DFT results

formula & space group & system & functional & remark & result \\
\hline
Sr8Bi2Te5 & I4/mmm & - & HSE & - & calculated bandgap 0.0 eV \\
NaSn₆Ge₂₄WTe₃₂ & R3m & (0001) slab & r2SCAN+rVV10 & - & surface energy 0.4 J m⁻² \\
Cu₁₂Ni₄Tb₇CsSi₁₄As₂ & P4/mmm & - & r²SCAN & 4f levels left out & calculated bandgap 0.0 eV \\
ZrSc₂N₃ & I4/mmm & - & r²SCAN & - & mass density 5.33 g/cm³; formation energy with respect to competing phases 2 meV/atom; cohesive energy per atom 6.83 eV/atom; DOS(E_F) 0.18 per eV per atom \\
Ga₆Pt₇Y₄ & Im-3m & - & r²SCAN & - & calculated bandgap 0.0 eV \\
Ir2FeGa & Fm-3m & - & r²SCAN & - & calculated bandgap 0.0 eV \\
CoMg₃O₄ & Pm-3m & - & r2SCAN+U & - & net spin moment 0.0 μB per atom \\
TcIn26P26Se & F-43m & (110) surface & r2SCAN+rVV10 & - & surface energy 0.8 J m⁻² \\